Task: estimate the r2SCAN result for BaCaCuF6 in Imma.
Answer: energy above the convex hull 69 meV per atom, cohesive energy 4.85 eV atom⁻¹ and density 4.46 g/cm³